Computed values

| compound | space group | functional | remark | heat of formation [eV/atom] |
|---|---|---|---|---|
| Cu2GeO3 | Cm | SOGGA11 | doubtful: it includes the strain energy of another functional's geometry | -0.46 |
| CaMgPd2Si2 | P-3m1 | RPA@PBEsol | doubtful: it includes the strain energy of another functional's geometry | -0.64 |
| Ba3Sr3SnPb2Ge3 | C2 | SevenNet-0 (machine-learned potential) | - | -0.61 |
| YCu3P2 | P-3m1, trigonal | PET-OMat-S (machine-learned potential) | - | -0.57 |
| Pb3ZnTe4 | P-43m | SevenNet-l3i5 (machine-learned potential) | - | -0.28 |
| Ba2Li2HfS5 | C2/m | r2SCAN+rVV10 | - | -2.09 |
| AgLi8 | I4/mmm, tetragonal | LDA | doubtful: it includes the strain energy of another functional's geometry | -0.06 |
| C8H5ClP4 | P-1 | PET-OMat-S+D3(BJ) (machine-learned potential) | - | 0.19 |
| Cu7Al | Fm-3m | HSE06 | - | -0.10 |
| Al2Ga2SnO8 | C2/m, monoclinic | vdW-DF2 | doubtful: it includes the strain energy of another functional's geometry | -2.44 |
| Mn2GeSe4 | I-42m | LDA | doubtful: it includes the strain energy of another functional's geometry | -0.13 |
| Ga5Al2As4Bi3 | R3m, rhombohedral | r2SCAN | - | -0.22 |